Calculated properties

We ran r²SCAN on the interface between Pt<sub>3</sub>Ga and gallium nitride (0001) and found that its specific interface energy γ<sub>i</sub> is 0.79 J/m2. When the interface between TaV<sub>2</sub> and gallium phosphide (001) is calculated with r²SCAN, the specific interface energy γ<sub>i</sub> is -0.06 J/m2. When chromium nitride (100) with a SrMg(100) overlayer is calculated with r2SCAN+rVV10, the minimum distance across the interface d<sub>min</sub> is 2.05 Å and the interface dipole is -0.53 eV. We ran r2SCAN with HSE06 band edges on the interface between ditantalum silicide and silicon(111), with segregated Hf (remark: this method failed its lab check) and found that its electron injection barrier is 0.47 eV and its hole injection barrier is 0.65 eV. We ran r2SCAN+rVV10 on BiTeI (2L) (remark: this method failed a lab check: normal stiffness) and found that its k<sub>n</sub> is 34.3 GPa/nm. When the hafnium silicate–crystalline CdPt interface, with 2 O/nm² at the interface is calculated with r2SCAN with HSE06 band edges (remark: a learned potential made the glass; doubtful), the hole injection barrier is 3.61 eV. When SrZrN<sub>2</sub>(10-14) with a chromium aluminum carbide (0001) overlayer is calculated with r2SCAN+rVV10 (remark: this method failed a lab check: work of separation), the work of separation per unit area is 2.24 J/m2. We ran r2SCAN with HSE06 band edges on the interface between erbium and beryllium telluride (001) (remark: this method failed a lab check: a barrier's change between two contacts on one III–V crystal; this method failed a lab check: a barrier's change between two nitrides or other such compounds on Si or Ge; 4f levels left out) and found that its electron injection barrier is 1.28 eV and its hole injection barrier is 1.13 eV. When P-4m2 AlInAs2(100) [zincblende (110)] on I-42d ZnSnP2(110) is calculated with r2SCAN+rVV10, the work of separation per unit interface area is 1.89 J/m2, the closest atomic contact across the interface is 2.35 Å and the interface dipole is -0.06 eV. When SrAgP(10-10) on top of magnesium selenide (100) is calculated with r2SCAN+rVV10 with HSE06 band edges, the E<sub>v</sub>(SrAgP) - E<sub>v</sub>(MgSe) is 1.91 eV and the E<sub>c</sub>(SrAgP) - E<sub>c</sub>(MgSe) is 0.31 eV. We ran r²SCAN on largely disordered Pb3Ni on amorphous ZrO2 (remark: a learned potential made the glass; this method failed its lab check) and found that its effective gate work function φ<sub>m</sub>,eff is 4.091 eV. We ran r2SCAN+rVV10 on tungsten(110) bonded to lanthanum scandate (100) (remark: this method failed a lab check: a work of adhesion's change between two substrates) and found that its interface separation energy is 2.05 J/m2, its work of adhesion (capped at twice the metal surface energy) is 2.05 J/m2 and its wetting angle θ is 118 °.